{"formula": "CuSc2Te2F4", "sg": "Amm2", "xc": "r2SCAN+rVV10", "density [g/cm³]": 4.43, "energy above competing phases [meV/atom]": 142, "cohesive energy [eV/atom]": 5.02, "states at Fermi level [per eV per atom]": 0.22}
{"formula": "CoBe3O", "sg": "P-4m2", "xc": "PBEsol", "density [g/cm³]": 4.32, "energy above competing phases [meV/atom]": 134, "states at Fermi level [per eV per atom]": 0.27}
{"formula": "MoAl2", "sg": "P6222", "case": "ISPIN = 1", "xc": "r2SCAN", "density [g/cm³]": 5.46, "cohesive energy [eV/atom]": 4.44, "states at Fermi level [per eV per atom]": 0.637}
{"formula": "Fe2Ga2Te5", "sg": "C2", "xc": "r2SCAN+rVV10", "density [g/cm³]": 5.56, "energy above competing phases [meV/atom]": 68, "cohesive energy [eV/atom]": 3.35}
{"formula": "La2Te3", "sg": "P42/nmc", "observed": "La2Te3 (I-43d): cohesive energy = 4.76 eV per atom (heats of formation); La2Te3 (Th3P4-defect structure, I-43d): density = 6.6 g/cm³", "xc": "r2SCAN+rVV10", "density [g/cm³]": 6.14, "cohesive energy [eV/atom]": 5.03}
{"formula": "Fe2ZnAl3", "sg": "I4122", "xc": "r2SCAN", "density [g/cm³]": 4.58, "energy above competing phases [meV/atom]": 79, "cohesive energy [eV/atom]": 3.73, "states at Fermi level [per eV per atom]": 0.33}
{"formula": "AgCu2AsS4", "sg": "I-4", "xc": "r2SCAN", "density [g/cm³]": 4.65, "energy above competing phases [meV/atom]": 48, "cohesive energy [eV/atom]": 3.38}
{"formula": "BiSi2O4", "sg": "P-1", "xc": "r2SCAN", "density [g/cm³]": 4.20, "energy above competing phases [meV/atom]": 39, "cohesive energy [eV/atom]": 5.83}
{"formula": "Sr2MoO5", "sg": "P21/c", "xc": "r2SCAN+rVV10", "density [g/cm³]": 4.37, "energy above competing phases [meV/atom]": 92, "cohesive energy [eV/atom]": 5.81}
{"formula": "HfNbMn4", "sg": "R3m", "xc": "r2SCAN", "density [g/cm³]": 8.86, "energy above competing phases [meV/atom]": 49, "cohesive energy [eV/atom]": 4.36, "states at Fermi level [per eV per atom]": 0.65}
{"formula": "BaMoO3", "sg": "Pn-3", "observed": "BaMoO3 (cubic perovskite, Pm-3m): density = 7.08 g/cm³ (theoretical density)", "xc": "r2SCAN", "density [g/cm³]": 6.42, "energy above competing phases [meV/atom]": 161, "cohesive energy [eV/atom]": 5.72, "states at Fermi level [per eV per atom]": 0.12}
{"formula": "Mn8Cu3Ga5", "sg": "P4/mmm", "xc": "r2SCAN", "density [g/cm³]": 7.38, "energy above competing phases [meV/atom]": 28, "cohesive energy [eV/atom]": 3.40, "states at Fermi level [per eV per atom]": 0.28}